Si₂Cl₆* scission to SiCl₂SiCl₃* + Cl* over Ni-terminated δ-phase Ni₂Si (100) (lattice axes b < a < c) carrying 1.9 preadsorbed PF₃ per nm², supercell area of 1.05 nm² / harmonic transition-state theory on RPBE//rev-vdW-DF2 (remark: any barrier to entering the layer is left out; may be too fast, as any rise to the separated fragments isn't counted) / log10(reaction probability per collision from the gas) at 300 °C, site blocking by the layer ignored: -18.8
orthorhombic (Pca2_1) Hf₀.₅Zr₀.₅O₂(001) ferroelectric capacitor with Ta-terminated TaN(111) electrodes at zero bias, 8 cation planes thick, ordered alloy, rock-salt TaN strained to fit the film, abrupt single-domain model, polarization counted from cubic fluorite, with 1 O added for each outermost cation at its top interface, polarized away from the top interface / r2SCAN+rVV10 (remark: not checked against measurements) / electric field across the film thickness (negative when opposing the polarisation): 5.2 MV/cm
amorphous oxide of In and Ga in the atomic ratio 1:1, O atom (bonded to 1 In and 2 Ga at 1.87 to 2.14 Å), pristine, quenched model 7 / LAK on r2SCAN geometries (remark: such values missed their lab check; a learned potential made the glass) / electric quadrupole coupling constant C_Q of the O-17 nucleus: 3.44 MHz
surface reaction Al(C₂H₅)₃F_ads → Al(C₂H₅)₂F_ads + C₂H₅_ads at the Al/Ru-terminated (110) surface of RuAl / harmonic transition-state theory on optB88-vdW//rev-vdW-DF2 (remark: the same calculation in rev-vdW-DF2 missed its lab check on barriers) / log10 of the site-normalized backward rate constant in s⁻¹ at unit coverages, 300 °C: 7.3
SiH₃CH₃* → SiH₂CH₃* + H* on Si-terminated Mo₃Si(110) with 17.7 Si/nm² preadsorbed, supercell area of 1.35 nm² / RPBE//rev-vdW-DF2 (remark: the search may have missed a lower arrangement of the layer; it binds differently on the clean surface) / difference in gas-referenced transition-state energy between the covered and clean surfaces (covered − clean): 1.41 eV
amorphous In-Ga-Zn-O (In:Ga:Zn = 3:2:1), Ga atom (with a share of the trapped electrons; neighbours O at 1.84, 1.91 and 1.96 Å; nearest metal Ga at 2.54 Å; 3.81 Å from the defect) at an O vacancy holding one H (charge -1; as H on metal; the missing O was bonded to 2 In and 2 Ga; nearest metals Ga at 1.7 Å, Ga at 1.9 Å, In at 2.9 Å, In at 3.4 Å and In at 3.4 Å) / HSE06 on r2SCAN geometries (remark: such values missed their lab check; a learned potential made the glass; it may ionize in a larger cell; metals trap two of the electrons, and in HSE06 such forms are almost never as stable as charge +1; includes a lasting rearrangement of the glass) / ⁷¹Ga quadrupole coupling constant (C_Q): 15.5 MHz / η_Q: 0.69
amorphous oxide of In and Zn in the atomic ratio 2:1, O atom (bonded to 2 In and 1 Zn at 1.98 to 2.27 Å), pristine, quenched model 3 / LAK on r2SCAN geometries (remark: such values missed their lab check; a learned potential made the glass) / electric quadrupole coupling constant C_Q of the O-17 nucleus: 1.65 MHz
amorphous oxide of In and Ga in the atomic ratio 1:5, O atom (bonded to 2 In and 1 Ga; 3.18 Å from the defect) at interstitial H (charge -1; as a hydroxyl; nearest metals Ga at 2.4 Å, Ga at 2.7 Å, In at 2.7 Å, Ga at 2.8 Å and In at 3.2 Å) / r²SCAN (remark: not checked against measurements; a learned potential made the glass; it may ionize in a larger cell; metals trap two of the electrons, and in HSE06 such forms are almost never as stable as charge +1; without the cell's charged background, about 0.2 eV higher per unit of positive charge; with the core hole its sign may differ) / initial-state O 1s core-level binding energy shift relative to the O average in the defect-free film: -1.14 eV / initial-state O 1s core-level shift (CLS) from the same atom's binding energy in the pristine structure: 0.15 eV
TiO₂(001) (anatase, hydroxylated, terminal OH at 4.7 nm⁻²), surface O atom (bonded to H and 2 Ti; 0.9 Å below the adsorbate-free surface's top heavy atom) beside the adsorbed product of the step OH* + MeSO3H → O3SMe* + H2O, surface coverage 0.78 nm⁻² / HSE06 ΔSCF on r2SCAN+rVV10 geometries (remark: its lab check passed, but had no case like this; the real surface's full reconstruction is left out; the product may have lower forms) / BE(O 1s) relative to E_vac of the surface prior to adsorption (single-line experimental calibration): 536.92 eV / O 1s chemical shift referenced to the substrate's own O 1s line: 1.16 eV
[Hf(C₂H₃O₂)(OH)₂(H₂O)₄]⁺ in aqueous solution, dodecahedral, singlet, ligand bound by 2 carboxyl O; ligand, in any protonation state: acetate / ωB97M-V/SMD//B3LYP-D4 with 12 explicit outer waters / total IAO charge on the outer water molecules: 0.22 e
wurtzite ZnO (space group P6₃mc), silver on the zinc site neighboring tin on the zinc site (AgZn–SnZn), charge state +2, total spin 1/2, approximate point group C1 / r2SCAN on HSE06 geometries / total silver spin population: 0.35 electrons / total oxygen spin population: 0.59 electrons / total tin spin population: 0.00 electrons / total zinc spin population: 0.06 electrons
ZrO₂:Y,Cl (antipolar Pbca, Y = 3.12% of cations, Cl = 1.56% of anions), no applied stress, one SQS realization with cell contents Zr₃₁YO₆₃Cl / r2SCAN+rVV10 / Q_Bader(Y), mean: 2.26 e / Q_Bader(Zr), mean: 2.68 e / Q_Bader(O), mean: -1.34 e / Q_Bader(Cl), mean: -0.70 e
TaN (space group P-6m2), S migration by the interstitial mechanism, at rest S takes a site of N and pushes that atom out, in the fastest direction, within the (001) plane / RPBE + harmonic transition-state theory on rescaled r2SCAN geometries and vibrations (remark: not checked against measurements; the small cell strains the interstitial, raising its energy; the small cell strains the saddle, raising its energy; a lower path may have been missed; most of the impurity would be trapped at vacancies, so a measured diffusivity would be lower) / log₁₀[D(100 °C)/(m² s⁻¹)]: -66.7 / log₁₀[D(400 °C)/(m² s⁻¹)]: -40.0 / log₁₀[D(800 °C)/(m² s⁻¹)]: -27.7 / diffusion activation energy Q (from the slope of the Arrhenius plot at 400 °C): 4.44 eV / log10 of the diffusion pre-exponential factor D_0 (m²/s) at 400 °C: -6.8
beta-Si₃N₄, technetium on the silicon site (TcSi), total magnetic moment 2 μB for q = -5 and 1 μB for q = -6 / DD-r2SCAN (remark: an unsure charge correction; such values missed their lab check) / emission FWHM at 0 K for hole capture in charge state -6: 0.54 eV
L1₂ Al₃Sc Σ3 (112)[11̄0] symmetric tilt grain boundary with Ni replacing Sc, 0.61 solutes per nm² of boundary / r²SCAN / shortest Ni–Al interatomic distance: 2.44 Å / normal expansion relative to the clean grain boundary: -0.08 Å
Au substituted at the W position in non-crystalline W₅₀Si₂₀N₃₀, averaged over sites / r²SCAN (remark: a learned potential made the glass) / Bader charge on the Au atom: -0.43 e / volume enclosed by the zero-flux surfaces around Au: 18.8 Å³ / magnetic moment per Au atom: 0 μ_B / shortest interatomic distance from Au: 2.15 Å